First-principles data

Compound; Symmetry; System; Method; Remark; Substitution energy [eV]
ZnAs2F12; P-1; Br substituting for F (site 6 of 6), 1 in 36; mBEEF; doubtful: it includes the strain energy of another functional's geometry; 2.81
ordered Cd₀.₂₅Hg₀.₇₅Te; Amm2; Au-on-Hg substitution (site 1 of 2), 1 in 12; DFT (PBEsol); -; 0.66
CuLa₂LiO₂S₂; P-4m2; Cd-on-Cu substitution, 1 in 4; MACE-MPA-0 (machine-learned potential); -; 0.59
HgGa4Sb4Te; R3m; Bi substituting for Sb (site 3 of 4), 1 in 16; optB88-vdW; doubtful: it includes the strain energy of another functional's geometry; 0.36
natisite-type TiNa₂GeO₅; -; Sb-on-Ge substitution, 1 in 4; hybrid DFT (HSE06); -; 3.33
SnCdCs₂Cl₆; Fm-3m; S-on-Cl substitution, 1 in 18; r2SCAN+D3(BJ); -; 2.21
InZnAg₂; I4/mmm; Cd-on-Ag substitution, 1 in 16; DFT (PBEsol); -; 0.33
SnTi₃; Pm-3m; Al-on-Sn substitution, 1 in 8; rev-vdW-DF2; doubtful: it includes the strain energy of another functional's geometry; -0.24
GaIn₂BAs₄; Pm; N-on-As substitution (site 7 of 8), 1 in 16; DFT (PBEsol); -; 0.85
AgPdLa₂Sb₄; P-4m2; Li-on-Pd substitution, 1 in 4; DFT (r2SCAN); -; -0.55
Mg₂B; P-3m1; Al-on-B substitution, 1 in 18; DFT (PBEsol); -; 2.58
SnZnCu₄; F-43m; Ga-on-Sn substitution, 1 in 4; SevenNet-l3i5 (machine-learned potential); -; 0.00
ordered ZnS₀.₂₅Se₀.₇₅; P-4m2; Al-on-Zn substitution (next to 4 Se), 1 in 16; DFT-LDA; doubtful: it includes the strain energy of another functional's geometry; 0.99
AlB2-type yttrium disilicide; -; Mg-on-Si substitution, 1 in 16; r2SCAN+SOC; -; 0.05
CaSiN2; Pna21; P substituting for N (site 1 of 2), 1 in 16; DFT (r2SCAN); -; 2.44
Fr2AgTlI6; Fm-3m; Sn substituting for Tl, 1 in 4; PET-MAD-S 1.6 (machine-learned potential); -; -0.14
BiRh₂MgO₆; R3; N-on-O substitution (3-fold site), 1 in 24; DFT (r2SCAN); -; 3.09
Ca2CuGa3Al4; C222; In substituting for Ga (5-fold site), 1 in 9; DFT (PBEsol); -; 0.58
Ni₂TiMgSb₂; I-42d; Cu-on-Ni substitution, 1 in 8; DFT (PBEsol); doubtful: it relaxed to a cell whose proportions differ from the given one's by over 8%; 1.33
ordered Sn₀.₄Ge₀.₆; Cm; Bi-on-Sn substitution (site 1 of 4), 1 in 12; SOGGA; doubtful: it includes the strain energy of another functional's geometry; 0.87
A15 V3Sn; Pm-3n; Sb substituting for Sn, 1 in 8; r2SCAN+SOC; doubtful: it includes the strain energy of another functional's geometry; -0.71
Cu3SbSe4; P-43m; Bi substituting for Se, 1 in 16; vdW-DF3-opt1; doubtful: it includes the strain energy of another functional's geometry; 1.09
ordered Hf₀.₇₅Ti₀.₂₅S₂; P2; Sn-on-Hf substitution (site 2 of 3), 1 in 6; DFT (PBEsol); -; 3.74
Ga₆P₅Sb; P3m1; Zn-on-Ga substitution (site 3 of 6), 1 in 18; PET-OMAD-S (machine-learned potential); -; 0.65